Computed values

When a GaZn$_{5}$Ca$_{6}$(010) slab (space group Cmmm) (15.3 Å film) is calculated with HSE06 hybrid DFT, the electron work function is 3.07 eV. When a (11-20) film of Al$_{2}$CoTi (about 8 Å thick (on the ordered crystal's own axes)) is calculated with r2SCAN meta-GGA (remark: doubtful: the run may have ended in a false, metastable or unconverged electronic or spin state), the electron work function is 3.70 eV.